{"formula": "Si(110), with one H on each top Si atom", "case": "etch step (*Si)(*SiH)2SiCl + HCl(g) → (*SiH)2SiCl2 + *SiH (HCl breaking the Si-Si back bond), 1.25 nm² cell", "xc": "transition-state theory on HSE06-D3(BJ)//r2SCAN+rVV10 with a ωB97M-V cluster correction", "remark": "r2SCAN+rVV10 missed its lab check on barriers", "decadic logarithm of the barrier-crossing frequency per vacant site in s⁻¹ from the gas at 1 Torr and 25 °C": -34.1, "decadic logarithm of the barrier-crossing frequency per vacant site in s⁻¹ from the gas at 1 Torr and 250 °C": -17.9, "decadic logarithm of the barrier-crossing frequency per vacant site in s⁻¹ from the gas at 1 Torr and 600 °C": -9.2, "log10(k/s⁻¹) for barrier crossing from the adsorbed state at 25 °C": -27.7, "log10(k/s⁻¹) for barrier crossing from the adsorbed state at 250 °C": -10.6}
{"formula": "amorphous InGaZnO4 of low density (5.53 g/cm³)", "case": "In atom (bonded to 5 O; 3.84 Å from the defect) at an O vacancy (charge +2; the missing O was bonded to 3 In; nearest metals In at 2.3 Å, In at 2.4 Å, In at 3.0 Å, Ga at 3.5 Å and In at 3.6 Å)", "xc": "LAK on r2SCAN geometries", "remark": "such values missed their lab check, which had only other elements; a learned potential made the glass; includes a lasting rearrangement of the glass", "¹¹⁵In NMR quadrupolar coupling parameter C_Q [MHz]": 172}
{"formula": "4H-SiC", "sg": "P6₃mc", "case": "nearest-neighbor B_{Si}–Cl_{C} pair, 4H polytype, charge +2, Cs symmetry, atom: the defect's B, with 3 C as neighbours", "xc": "r2SCAN meta-GGA", "single-atom spring constant k_max along the stiffest direction with all other atoms clamped [eV/Å²]": 22.4, "on-site IFC (intermediate axis, other atoms fixed) [eV/Å²]": 21.6, "on-site force constant along the softest direction (all other atoms fixed) [eV/Å²]": 13.8}
{"formula": "OH adsorbed on (100)-oriented CoSi with Co/Si termination after predeposition of 15.4 Si atoms/nm²", "case": "1.17 nm² cell", "xc": "optB88-vdW//rev-vdW-DF2", "remark": "the same calculation in rev-vdW-DF2 missed its lab check on clean surfaces; the surface itself rearranges", "formation energy ΔEf with respect to gaseous H₂O and H₂ [eV]": -1.35, "change in adsorption energy relative to the clean surface (positive = weaker binding) [eV]": -0.44}
{"formula": "CH₃NCH₂ adsorbed on the TiSi₂ (131) facet terminated by silicon and titanium (C54 structure, a axis shortest, c axis longest)", "xc": "rev-vdW-DF2", "ΔZPE_ads [eV]": 0.07, "net adsorbate charge (Bader partitioning of the electron density) [e]": -1.38, "work function shift on adsorption at 1 adsorbate per 1.11 nm² [eV]": -0.41, "highest adsorbate normal-mode frequency (harmonic approximation) [cm^-1]": 2976}
{"formula": "an isolated pair of neutral Tc and Ta atoms", "case": "lowest electronic state found, relative to the separate atoms", "xc": "scalar-relativistic PBE0", "remark": "not checked against measurements; lacks spin-orbit coupling, which matters here", "two-body interaction energy at 1.8 Å separation [eV]": -3.703, "two-body interaction energy at 2 Å separation [eV]": -4.550}
{"formula": "gaseous Fe(C2H4)(CO)4", "case": "name: tetracarbonyl(ethylene)iron", "xc": "PBE0-D3(BJ)//ωB97X-D3(BJ)", "remark": "not checked against measurements", "vertical detachment energy (VDE) of the anion as a loosely bound fragment complex [eV]": 2.93}
{"formula": "H₂ on Al/Ni-terminated NiAl(110) with 8.5 preadsorbed Cl atoms/nm²", "case": "0.94 nm² cell", "xc": "rev-vdW-DF2", "net adsorbate charge (Bader partitioning of the electron density) [e]": 0.00, "ΔΦ_ads [eV]": -0.01, "highest adsorbate normal-mode frequency (harmonic approximation) [cm^-1]": 4288}